Q: What does PBE give for CrCsP2Te7 (C2) (-1% uniaxial deformation along [100])?
A: The longest distance from Cr to its first shell of neighbours is 2.752 Å and the mean transverse strain is 0.353 %.